FeBON (space group Pmc21) by r2SCAN meta-GGA → bulk modulus 238 GPa
IrNi2 (space group C2/m) by r2SCAN meta-GGA → modulus of elasticity in shear 103 GPa, elastic modulus (E) 271 GPa, Poisson's ratio 0.32, theoretical density 14.3 g/cc, bulk modulus under hydrostatic loading 245 GPa, universal anisotropy index A^U 0.33